## ordered Ga0.5Al0.5Sb (P-4m2), substitutional Ta on the Ga site, atomically ordered alloy
DFT-HSE06 results
shortest Ta–Sb separation, defect charge +1: 2.70 Å
Δr(Ta) from the lattice site, q = +1: 0.03 Å
shortest Ta–Sb separation, defect charge 0: 2.72 Å
Δr(Ta) from the lattice site, q = 0: 0.02 Å